First-principles data

crystal, space group, system, theory, remark, result
Hg6S5Se, P3m1, -, Stillinger-Weber (force field), -, elastic constant C44 20.89 GPa; Poisson's ratio (Hill average) 0.342; longitudinal speed of sound in a polycrystal 3.513 km/s; transverse speed of sound in a polycrystal 1.724 km/s; elastic Debye temperature 195.6 K
Ti3MoSi3Ge, Pmm2, "+2.4% biaxial strain in the (100) plane, other dimensions held", GGA-PBEsol, -, "density of states within about 0.2 eV of the Fermi level 0.630 states/eV per atom; energy relative to the unstrained cell 14.96 meV/atom; mean in-plane stress, positive in tension 7.079 GPa"
ordered AgCl0.25I0.75, P3m1, -, DFT-LDA, -, mean electron mass 0.20 m_e
BiAlO3, I4/mcm, -, GGA-PBEsol, -, hole mass (harmonic mean over directions) 1.506 m_e
Mg4CdCuO6, P2/m, -, PET-OMat-S (machine-learned potential), -, lowest optical phonon at the zone centre (negative if imaginary) 80.33 cm⁻¹
MgCd2Zn3O6, P3m1, ε_biax = -1% in the (0001) plane, GGA-PBE, -, calculated smallest direct gap 0.272 eV
Be3PBi, Pmm2, -, GGA-PBE, -, volume 16.5 Å³/atom
ZrN, P63/mmc, -0.5% biaxial strain in the (0001) plane, GGA-PBE, -, strain normal to the (0001) plane 0.228 %
orthorhombic BaI2, Pnma, +2.25% [100] uniaxial strain, PBE+D3(BJ), -, calculated smallest direct gap 3.447 eV
CsCl-type FeAl, -, ε_biax = +1.2% in the (001) plane, GGA-PBE, without LO-TO splitting, top optical phonon 341 cm-1
ordered SnSe0.25Te1.75, P3m1, -, rev-vdW-DF2, -, density 6.462 g/cm³; mean distance to the nearest neighbour 3.041 Å; lattice constant a 4.134 Å; lattice constant c 25.12 Å; mean distance from the Sn site to its 6 nearest neighbours 3.075 Å
Pt2NiCu9, P4/mmm, ε_biax = -3% in the (110) plane, DFT-LDA, doubtful, density of states within about 0.4 eV of the Fermi level 0.428 states/eV per atom
NbV3C4, Pm-3m, -, PET-OMat-S (machine-learned potential), -, shear modulus (Hill average) 188.1 GPa; Young's modulus (Hill average) 458.4 GPa; elastic constant C11 573.2 GPa; elastic constant C12 120.5 GPa; elastic constant C44 166.2 GPa
ordered K0.5Rb0.5Au, Fm-3m, -, GGA-PBEsol, -, bulk modulus 22 GPa
Pt3Ag, Pm-3m, in the unit cell of Pt3Zn, r²SCAN, -, bulk modulus 298 GPa
AgCuHgI4, P222, -, HSEsol, -, calculated smallest direct gap 1.584 eV